Computed values

Within HSE06, β-thorium orthosilicate is found to have a theoretical VBM–CBM gap of 7.0 eV.